Formula & Space group & Case & observed & Method & Remark & Result \\
\hline
freestanding Ga2O3 membrane with (010) faces and 10 cation layers, taken from the β polymorph (C2/m) & - & indexed on a 12.2 × 3.0 × 5.8 Å cell, with 3 HF taken up on each face per 69 Å² cell & - & r2SCAN+rVV10 & not checked against measurements & surface energy (mean of both faces, relative to the crystal and free HF at 0 K) 0.3 J/m²; energy relative to the bulk β (C2/m) phase and free HF at 0 K 73.3 meV per cation; energy change from the bare film (per HF taken up, negative if favorable) -2.073 eV \\
sublimation of Ni2(C5H5)2(CO)2 & - & molecular crystal, space group P-1, 4 formula units per primitive cell, an ordered model of a disordered crystal & - & PBE0-D4//rev-vdW-DF2 & the same calculation in rev-vdW-DF2 missed its lab check on differences between like compounds & static sublimation energy (no vibrations) 99.2 kJ/mol; sublimation enthalpy at 298 K (estimated as the static energy minus 2RT) 94.2 kJ/mol; D4 dispersion part of the static sublimation energy 104.4 kJ/mol \\
C2H6* dissociation to C2H5* + H* over the hexagonal MoSi2(10-11) surface with Si termination & - & - & - & harmonic transition-state theory on RPBE//rev-vdW-DF2 & the reactant is unbound in this method, so this means little & log10 of the forward rate constant in s⁻¹ (200 °C) -6.6; log10 of the forward rate constant in s⁻¹ (300 °C) -3.6; log10 of the forward rate constant in s⁻¹ (400 °C) -1.4 \\
Al-terminated θ-CuAl2(110) with 8.0 C atoms per nm², deposited at random and annealed & - & mean of 2 samples, cut with its top layer 1.35 Å above the next (Al) layer, termination variant 1, 163 Å² surface cell & - & LAK + Boltzmann transport & the same calculation in r2SCAN missed its lab check on pure metals & diffuseness 1 - p of electron scattering (share of drift momentum lost, 0 if specular) 0.886; added resistivity times thickness per surface of a thick film (averaged over current directions) 11.90 μΩ cm nm; added resistivity times thickness per surface of a thick film (current along [001]) 10.83 μΩ cm nm; added resistivity times thickness per surface of a thick film (current along [1-10]) 12.97 μΩ cm nm \\
pseudomorphic Pt on a WSe2 monolayer & - & - & - & PBEsol & the same calculation in r2SCAN+rVV10 missed its lab check on wetting; the program warned about an electronic state & binding energy per atom of the first monolayer against free atoms (positive if bound) 3.88 eV \\
otherwise H-covered 4H-SiC(000-1) with bilayer steps & - & reaction CH3* + H* → CH4(g) (recombinative desorption) at an atom of a step's edge and a top atom bonded to it (Si-CH3 and C-H), 2.62 nm² cell & - & transition-state theory on RPBE//r2SCAN+rVV10 & r2SCAN+rVV10 missed its lab check on barriers & log10 of the rate constant of crossing the barrier in s⁻¹ (1100 °C) 2.0; log10 of the rate constant of crossing the barrier in s⁻¹ (1350 °C) 3.8; log10 of the rate constant of crossing the barrier in s⁻¹ (1600 °C) 5.1 \\
low-density amorphous InGaZnO4 (5.53 g/cm³) & - & Zn atom (bonded to 4 O; 3.51 Å from the defect) at an O vacancy (charge 0; the missing O was bonded to 2 In and 1 Zn; nearest metals In at 1.6 Å, In at 1.9 Å, Zn at 3.4 Å, Zn at 3.4 Å and Zn at 3.5 Å) & - & LAK on r2SCAN geometries & such values missed their lab check; a learned potential made the glass & quadrupole coupling C_Q of ⁶⁷Zn -12.4 MHz \\
a-SiOC (9 at.% C, H-free, Si42C10O64 supercell) & - & reaction Si-C + NH3 → Si-NH2 + H-C of one molecule with one Si-C bond, at one 1.94 Å bond picked for a low transition state, with the attacked Si bonded to 3 O and 1 C, and the leaving C to 4 Si at angles of 106°, 110° and 114° to the bond, before the molecule comes & - & r2SCAN+rVV10 & the glass is a bond-switching model & Bader charge of the attacked Si 3.09 e; Bader charge of the leaving C -2.74 e \\
zirconium trialuminide (ZrAl3) & I4/mmm & (103) face, outer planes as cut: Al/Zr/Al/Zr at depths of 0.0/0.4/0.8/1.3 Å, axes: 4.0 × 4.0 × 17.3 Å & ZrAl3 (phase not stated): work function = 3.31 eV (1400 K, approximate) & rev-vdW-DF2 & not checked against measurements & work function 4.1 eV \\
diamond cubic Si & Fd-3m & S on Si's site, net spin 0 μB at charge +2 and 1 μB at charge +1 & - & HSE06 & such values missed their lab check & relaxation energy (charge +2, from the geometry of charge +1) 0.03 eV; Huang Rhys factor (charge +2, from the geometry of charge +1) 0.78; effective phonon energy (charge +2, along the +2/+1 configuration coordinate) 36 meV; relaxation energy (charge +1, from the geometry of charge +2) 0.03 eV; Huang Rhys factor (charge +1, from the geometry of charge +2) 0.78; effective phonon energy (charge +1, along the +2/+1 configuration coordinate) 36 meV \\
electron-induced dipolar dissociation of gaseous GeHCl2 into Cl⁻ and GeHCl⁺ & - & - & - & CCSD(T)//ωB97X-D3(BJ) & not checked against measurements & thermochemical threshold energy at 0 K 8.43 eV \\
a single Ru adatom at a B step (with a triangular microfacet) of Ir(111) & - & - & - & r2SCAN+rVV10 & this method missed its lab check on barriers; functionals disagree on its spin & hopping barrier on the upper terrace 0.253 eV; hopping barrier along the step's foot 0.835 eV; barrier for descending the step by a hop, from its upper edge 0.407 eV; Ehrlich-Schwoebel barrier by a hop (descent saddle less terrace saddle) 0.186 eV; barrier for descending the step by exchange, from its upper edge 0.518 eV; Ehrlich-Schwoebel barrier by exchange (descent saddle less terrace saddle) 0.297 eV \\
Ce-doped t-ZrO2 (P42/nmc, 25% Ce on cation sites) & - & stress-free, one quasi-random Zr24Ce8O64 cell & - & r2SCAN+rVV10 & this method missed its lab check & mean static permittivity (at fixed strain) 44.3; lowest principal static permittivity (at fixed strain) 23.6; middle principal static permittivity (at fixed strain) 51.0; highest principal static permittivity (at fixed strain) 58.3 \\
gaseous WOS2⁻ & - & doublet, anion of: oxodisulfidotungsten & - & ωB97X-D3(BJ) & - & harmonic wavenumber (mode 1 of 6 in ascending order) 33 cm-1; harmonic wavenumber (mode 2 of 6 in ascending order) 151 cm-1; harmonic wavenumber (mode 3 of 6 in ascending order) 255 cm-1; harmonic wavenumber (mode 4 of 6 in ascending order) 516 cm-1; harmonic wavenumber (mode 5 of 6 in ascending order) 532 cm-1; harmonic wavenumber (mode 6 of 6 in ascending order) 984 cm-1 \\
gas-phase dissociation Sn(NHMe)4 → Sn(NHMe)3 + NHMe & - & - & - & B2GP-PLYP-D3(BJ)//ωB97X-D3(BJ) & not checked against measurements & bond dissociation energy at 0 K 2.70 eV \\
H-elimination step cyclo[CCH(O)CH2CH2CHCH]* → cyclo[CCH(O)CH2CHCHCH]* + H* on an Ru(10-11) slab & - & - & - & harmonic transition-state theory on r2SCAN+rVV10//rev-vdW-DF2 & the same calculation in rev-vdW-DF2 missed its lab check on barriers & log10 of the forward rate constant in s⁻¹ (200 °C) 11.2; log10 of the forward rate constant in s⁻¹ (300 °C) 11.6; log10 of the forward rate constant in s⁻¹ (400 °C) 11.9; log10 of the backward rate constant in s⁻¹ (300 °C, per site at unit coverages) 6.2 \\
La-doped HfO2/SiO2/Si(001) & - & O atom (bonded to 2 Si at 1.63 to 1.67 Å with an angle of 135°; 3.5 Å from the defect's centre; 0.9 Å into the amorphous SiO2 from the Si/SiO2 interface at the channel's lower face) at a Si dangling bond (backed by three Si) (charge 0; spin moment 1 μB; 0.7 Å into the Si from the Si/SiO2 interface at the channel's lower face) in a stack & - & PBEsol ΔSCF on HSE06 geometries & atoms' shifts narrowly missed their lab check; one small model of the interface & initial-state part of the O 1s shift (relative to the same atom without the defect) 0.00 eV; final-state (screening) part of the O 1s shift (relative to the same atom without the defect) -0.03 eV \\
α-alumina & R-3c & N interstitial, charge 0, spin 1/2, about C1 symmetry, nucleus: O with 4 Al at 1.81 to 2.04 Å, 3.3 Å from the atom with the most spin & - & HSE06 & - & net p spin on the atom (in its PAW sphere) 0.022 electrons \\
reaction Ti(CH3)2Cp2* + H* → Ti(CH3)2(Cp)* + CpH* on Si-terminated C54-TiSi2(111) & - & - & - & optB88-vdW//rev-vdW-DF2 & the same calculation in rev-vdW-DF2 missed its lab check; only an estimate, as no saddle converged & activation barrier from the separately adsorbed reactants 2.07 eV \\
gas-phase dissociation GeMeCl3 → GeMeCl2 + Cl & - & - & - & r2SCAN-D4//ωB97X-D3(BJ) & not checked against measurements & bond dissociation energy at 0 K 3.94 eV \\
N_O defect in a-In-Ga-O (In/Ga = 1/2) & - & at an O site originally bonded to Ga at 1.93 Å, Ga at 1.95 Å, Ga at 1.97 Å, In at 2.15 Å, Fermi level at the conduction band minimum, against ½N2 and ½O2 & - & HSE06 & a learned potential made the glass; not checked against measurements, and a related check on crystals missed; a single hole may be bound too weakly; one site in one model; may include the glass's own relaxation; includes a lasting rearrangement of the glass & formation energy (charge 0) 4.66 eV \\
gas-phase reaction SnMe3(O2CH) → SnHMe3 + CO2 & - & - & - & transition-state theory on ωB97M-V//PBE0-D3(BJ) & not checked against measurements & log10 of the high-pressure rate constant in s⁻¹ (200 °C) -5.9; log10 of the high-pressure rate constant in s⁻¹ (300 °C) -2.5; log10 of the high-pressure rate constant in s⁻¹ (400 °C) -0.2 \\
gaseous IrO & - & name: iridium monoxide & - & binary-encounter-Bethe (BEB) theory on Hartree-Fock orbitals with an ωB97M-V threshold & not checked against measurements; Hartree-Fock's electronic state may differ from DFT's; a ground state's spin is unsure & electron-impact ionization rate coefficient (Maxwellian electrons, kT = 2 eV) 2.4e-16 m³/s; electron-impact ionization rate coefficient (Maxwellian electrons, kT = 3 eV) 1.8e-15 m³/s; electron-impact ionization rate coefficient (Maxwellian electrons, kT = 5 eV) 1.1e-14 m³/s; electron-impact ionization rate coefficient (Maxwellian electrons, kT = 10 eV) 5.4e-14 m³/s \\
hydrogenated amorphous silicon carbonitride (a-SiCN:H, 21 at.% H, Si46N32C26H28 cell) & - & reaction Si-C + H2O → Si-OH + H-C of one molecule with one Si-C bond, at one 2.08 Å bond picked as typical, with the attacked Si bonded to 1 H, 1 N and 2 C, and the leaving C to 1 H and 3 Si at angles of 93°, 120° and 138° to the bond, at the transition state & - & r2SCAN+rVV10 & the glass is a bond-switching model & Bader charge of the attacked Si 2.78 e; Bader charge of the leaving C -1.87 e; Bader charge of the molecule's O -1.41 e; Bader charge of the transferred H 0.67 e \\
AlPd & P213 & vacant Pd site & - & r²SCAN & not checked against measurements & migration volume 5.6 Å³; Vineyard attempt frequency 11 THz; magnitude of the saddle's imaginary frequency 2.7 THz \\
titanium trialuminide (TiAl3) & I4/mmm & N bound to the Ti vacancy, N next to 4 Al and 1 Ti & - & r²SCAN & rough, from a coarse k-mesh & relaxation volume -1.4 Å³ \\
hydrogen adatom on chlorine-precovered molybdenum (321) (9.0 × 10¹⁴ Cl atoms/cm²) & - & 1.11 nm² cell & - & RPBE//rev-vdW-DF2 & the same calculation in rev-vdW-DF2 missed its lab check on clean surfaces & formation energy (against H2(g)) -0.26 eV; change in adsorption energy from the clean surface (positive if weaker) 0.42 eV \\
gas-phase reaction WF6 + cyclo[NHSiH2NHSiH2] → W(NHSiH2NHSiH2F)F5 & - & second reactant: a molecular model of a silazane ring of two Si; surface modeled: silicon nitride & - & ωB97M-V//ωB97X-D3(BJ) & not checked against measurements; a structure keeps a stray imaginary mode & reaction enthalpy at 298 K -135.1 kJ/mol; Gibbs energy of reaction at 100 °C and 1 bar -85.3 kJ/mol; Gibbs energy of reaction at 200 °C and 1 bar -70.4 kJ/mol; Gibbs energy of reaction at 300 °C and 1 bar -55.4 kJ/mol; Gibbs energy of reaction at 400 °C and 1 bar -40.4 kJ/mol \\
2H-WSe2 & P63/mmc & Li on W's site, in the growth that favours it most, with chemical potentials relative to the elements of -2.13 eV for Li and -1.83 eV for W & - & r2SCAN+rVV10 with HSE06 band edges & a lower state may be missing; not checked against measurements & formation energy with Fermi level at valence band top (charge 0) 3.31 eV; formation energy with Fermi level at valence band top (charge -1) 3.82 eV; formation energy with Fermi level in mid gap 3.07 eV \\
bixbyite indium oxide & Ia-3 & O-site C, charge -1, 1 unpaired electron & - & PBEsol & - & distance from C to In (the nearest In) 2.12 Å; stretching force constant between C and In (the nearest In) 10.4 eV/Å²; distance from C to In (the 2nd nearest In) 2.16 Å; stretching force constant between C and In (the 2nd nearest In) 9.1 eV/Å²; distance from C to In (the 3rd nearest In) 2.17 Å; stretching force constant between C and In (the 3rd nearest In) 8.1 eV/Å² \\
monoclinic zirconia & - & Zr-site La, charge +2, spin 3/2, about C1 symmetry, nucleus: O with 3 Zr at 2.16 to 2.30 Å and 1 O at 2.39 Å, with the most spin & - & PBEsol on HSE06 geometries & a lower, rearranged state exists & isotropic ¹⁷O hyperfine coupling a -6.49 MHz; axial ¹⁷O hyperfine coupling b (A∥ = a + 2b) -25.7 MHz; quadrupole coupling eQVzz/h of ¹⁷O -8.35 MHz; net spin on the atom (in its Voronoi cell) 0.531 electrons \\
adsorbate-free Si0.5Ge0.5(100) with p(2×2) dimer buckling & - & one impact of a neutral 25 eV Ar atom, incident along the normal, aimed at a point 0.1 Å from the highest atom, which is Ge, on a line that passes 0.09 Å from Ge at the top and 1.84 Å from Ge 1.7 Å below the top, slab at 0 K, depths below the host's highest atom, negative above it & - & r2SCAN molecular dynamics & one trajectory, not a mean & kinetic energy of the slab (at 54.6 fs) 20.96 eV; kinetic energy of the slab (at 96.2 fs) 12.56 eV; kinetic energy of the slab (at 515.4 fs) 3.57 eV \\